DFT results

ordered Hf$_{0.4}$Ti$_{0.6}$N in I4/mmm, +2.25% uniaxial strain along [100] | PBEsol | c: 21.58 angstrom | crystal density: 9.150 g/cm^3 | nearest-neighbor distance averaged over all atoms: 2.099 angstrom | minimum distance from Ti to its nearest neighbors: 2.032 angstrom | longest Ti–neighbour distance in the first coordination sphere: 2.233 angstrom | average Poisson strain: -0.556 %